Simulation summary

Compound, Space group, System, Functional, Result
Ba₂Cu₂CoO₂S₂, "I4/mmm, No. 139", -, r2SCAN, calculated least direct gap 0.92 eV
NaLi3(NH2)4, I-4, -, HSE06, volume 9.1 Å³ per atom
FeAu3Cl6, P-31m, -, r2SCAN+U+rVV10, net moment 0.00 μB per atom
O₄N₃H₉S₂, "P1, No. 1", -, r2SCAN+D4, volume 9.1 Å³ per atom
La₅C₂I₉, "Iba2, No. 45", -, HSE06, calculated least direct gap 1.94 eV
Cu₂ZnO₄, "Fd-3m, No. 227", compare: mixture, LDA against the same mixture, energy in LDA above the mixture of its competing phases 82 meV per atom
LuTiGe, "I4/mmm, No. 139", -, r2SCAN, energy of formation -0.77 eV per atom
Mg2MnO3, P2/c, -, HSE06, net moment 0.00 μB per atom
Ba₄NBr₄F, "I222, No. 23", -, r2SCAN+rVV10, energy of formation -2.40 eV per atom
ZrBC, Cmcm, -, r2SCAN, net moment 0.00 μB per atom
PbLu2Se4, C2/m, -, r2SCAN+rVV10, energy of formation -1.67 eV per atom
ordered Cs₁.₅KNa₀.₅Sb, "P2/m, No. 10", -, PBE, density 3.23 g/cm³; energy above competing phases 5 meV/atom; cohesive energy 1.70 eV/atom
TaCo₃, "R-3m, No. 166", -, r2SCAN, largest atomic moment 0.99 μB; magnetisation 0.46 T; size of the spin polarisation at Fermi level 91 %
LaAsS, "Pnma, No. 62", -, r2SCAN, bulk modulus 76 GPa
Na3Ni2(SO4)2F3, Fmm2, -, r2SCAN, calculated least direct gap 3.35 eV
OsBeSi, P4/nmm, -, r2SCAN, shear modulus 172 GPa; Young's modulus 415 GPa